| Compound | System | Functional | Remark | Piezoelectric coefficient d31 [pm/V] | Piezoelectric coefficient d32 [pm/V] | Piezoelectric coefficient d15 [pm/V] | Piezoelectric coefficient d24 [pm/V] |
|---|---|---|---|---|---|---|---|
| HfO2:(Y,V) in the polar Pca2₁ phase, on 6.25% and 6.25% of cation sites respectively | cell and ions relaxed to zero stress, single Hf28Y2V2O64 SQS cell, single-domain state, 1 along the long axis, 3 along P measured from the fluorite phase | r2SCAN+rVV10 | not checked against measurements | -11.3 | -3.3 | 10.6 | 10.0 |
| polar orthorhombic (Pca21) Hf0.5Zr0.5O2 with Ho on 18.8% of the cation sites and compensating vacancies on 4.69% of the O sites | stress-free, one quasi-random Hf13Zr13Ho6O61 cell, single domain, axis 1 the long one and 3 along the polarization as counted from fluorite | DFT (PBEsol) | not checked against measurements; the polar phase is strongly distorted; a more distorted form of the stress-free polar phase is lower | 3.8 | -1.8 | 5.4 | 7.8 |